Simulation summary

compound & space group & system & theory & remark & result \\
\hline
Cd1 Pb1 Se1 Te1 & R3m & (11-20)-oriented surface, 4.3 Å slab & PBE & doubtful: it includes the strain energy of another functional's geometry & surface energy γ 0.1 J/m2 \\
ordered ZnSe0.5S0.5 & P2 & - & r2SCAN & - & volume per atom 19 Å3/atom \\
ordered In0.5Ga0.5As0.5Sb0.5 & R3m & (11-20)-oriented surface, 6.5 Å slab & PBEsol & - & ionization potential (IP) 4.8 eV \\
Ge3 Si1 Sn2 & P3m1 & neutral missing Ge atom (next to 1 Ge and 3 Si), supercell size: 24 atoms, reference: pure elements & PBEsol & - & ΔEf 1.5 eV \\
Ge2 O12 Si1 Sn3 & P2 & - & PBEsol+D3(BJ) & doubtful: it includes the strain energy of another functional's geometry & formation enthalpy -1.7 eV/atom \\
ordered TlAl0.5In0.5Se2 & I-42m & - & PBEsol & - & volume per atom 26 Å3/atom \\
MoB & I41/amd & (110) surface, 6.5 Å film & PET-MAD-S 1.6 (machine-learned potential) & - & surface energy γ 2.7 J/m2 \\
Fe3CoNi3 & Imm2 & - & PBEsol & - & volume per atom 11 Å3/atom \\